We ran PBEsol on planar-constrained hexagonal h-Al₀.₈₃Sc₀.₁₇N with 12.5% of the cations replaced by La (stress-free, one quasi-random Al34Sc8La6N48 cell) (remark: not checked against measurements) and found that its total energy difference with respect to the wurtzite phase is 150.9 meV per formula unit.

When a Zr atom (in C6H18N3Zr; bonded to 3 N, and to 3 O of the surface) of the adsorbed product of the step O-H* + Zr(NMe2)4 → O-Zr(NMe2)3* + HNMe2 on hydroxylated α-Al₂O₃(0001) (15.3 bridging OH/nm²) (coverage 0.73 per nm²) is calculated with r²SCAN+rVV10 (remark: the product may have lower forms), the shortest Zr–N bond is 2.09 Å, the maximum bond distance r_max(Zr–N) is 2.16 Å, the shortest Zr–O bond length to the surface is 2.07 Å, the max. Zr-O bond length (adsorbate-substrate) is 2.44 Å and the vertical position with respect to the top non-H surface atom prior to adsorption is 1.8 Å.

We ran transition-state theory on r²SCAN+rVV10 (no better than guessing on published processes) on the initial uptake of RuO4 after the inhibitor CF3COOH (100 Pa; a full layer wherever it stays) on bare Ru(0001) versus methylated amorphous SiO₂ (a model of SiOCH), with 2.8 Si-CH₃ and 1.4 OH per nm² (precursor at 10 Pa) (remark: this method missed its lab check on sticking probabilities; first steps on ideal surfaces, not a film's selectivity; one patch of a glass that a learned potential made; the slab may have a lower form; this approach missed its lab check on selectivity) and found that its log10(R_Ru(0001)/R_SiOCH) for uptake at 150 °C is -19.0.

When Ag on Ga's site in β-Ga2O3 (space group C2/m) (on the Ga site with 6 O neighbours at a mean 2.00 Å, net spin 2 μB at charge 0 and 1 μB at charge -1) is calculated with HSE06 + one-dimensional multiphonon theory (remark: from an extrapolated curve; depends on where the coupling is taken; such values missed their lab check badly, and real capture can be far faster), the direct multiphonon electron capture cross-section at 300 K, charge state 0 is 7.9e-18 cm², the direct multiphonon electron capture cross-section at 150 K, charge state 0 is 4.9e-18 cm², the direct multiphonon electron capture cross-section at 450 K, charge state 0 is 1.5e-17 cm², the electron capture coefficient Cn at 300 K by direct multiphonon capture, initial charge state 0 is 1.8e-10 cm³/s and the Eσ for electron capture near 300 K, initial charge state q = 0 is 0.03 eV.

We ran transition-state theory on rev-vdW-DF2//r²SCAN+rVV10 on the reaction [C4H10O3P]H* + HfCp(NMe2)3 → [C4H10O3P]Hf(C5H5)(NMe2)2* + HNMe2 (HfCp(NMe2)3 = (cyclopentadienyl)tris(dimethylamido)hafnium) at a full inhibitor layer of butylphosphonic acid (bound by BuPO3H2 → PC4H10O3* + ½ H2; 5.4 per nm²) on bare W(110) slab (1.48 nm² cell, gas at 10 Pa) (remark: not checked against measurements; from a constrained structure, not a true saddle; with estimated vibrations) and found that its Arrhenius activation energy of the surface reaction starting from the adsorbed state at 250 °C is 6.25 eV, its log k (base 10, k in s⁻¹) for the surface reaction from the adsorbed state at 250 °C is -52.0 and its log10 of the reactive sticking coefficient at 250 °C is -66.4.

We ran HSE06 on r²SCAN geometries on an O atom (bonded to 1 Ga and 2 Zn at 1.86 to 2.02 Å) in non-crystalline In–Ga–Zn oxide with [In]:[Ga]:[Zn] = 2:2:1 (defect-free, quenched sample 4) (remark: such values missed their lab check; a learned potential made the glass) and found that its ¹⁷O C_Q is 4.21 MHz.

When B1-phase AlN with Mg occupying 8.33% and Si occupying 8.33% of cation sites (stress-free, one quasi-random Al40Mg4Si4N48 cell) is calculated with r²SCAN+rVV10, the average QTAIM atomic charge of Al is 2.54 e, the average QTAIM atomic charge of Si is 3.15 e, the average QTAIM atomic charge of Mg is 1.71 e and the average QTAIM atomic charge of N is -2.52 e.

We ran PBEsol with a finer k-mesh on r²SCAN+rVV10 geometries on tetragonal-phase (P4mm) BaTiO₃(001) with SrO-terminated SrRuO₃(001) top and bottom contacts shorted together (17 cation planes thick, ending in TiO2, cubic perovskite SrRuO3 strained to fit the film, abrupt single-domain model, with Hf in place of all the outermost cations at its top interface, at the bottom electrode) (remark: the same calculation in r2SCAN+rVV10 missed its lab check; a band edge may be pinned at the Fermi level; includes any change in the interface's bonding) and found that its n-type SBH difference between polarization states (away from minus toward the electrode) is 0.72 eV.